We ran DFT-PBE on Ce<sub>2</sub>Al<sub>2</sub>GeSi (Imm2, orthorhombic) and found that its magnetic moment is 0.31 μB per atom.
We ran DFT-r2SCAN on Ni<sub>2</sub>ZrTiO<sub>6</sub> (R3, rhombohedral) and found that its magnetic moment is 0.40 μB per atom.